First-principles data

DFT (PBEsol) run on ilmenite-type ZnGeO3 (R-3) (remark: without LO-TO splitting) finished: top zone-centre optical mode = 676 cm^-1
PET-OMAD-S (machine-learned potential) run on rhombohedral ordered Cd0.2Mg0.8S0.4Se0.6 (R3m, no. 160) (remark: without LO-TO splitting) finished: top zone-centre optical mode = 373 cm^-1
hybrid DFT (HSE06) run on Y3Co2Ga (P4/mmm), -1.5% biaxial strain in the (001) plane (remark: without LO-TO splitting) finished: top zone-centre optical mode = 187 cm^-1
HSEsol run on ScInW2N6 (Pm), -3% biaxial strain in the (100) plane (remark: without LO-TO splitting) finished: top zone-centre optical mode = 1032 cm^-1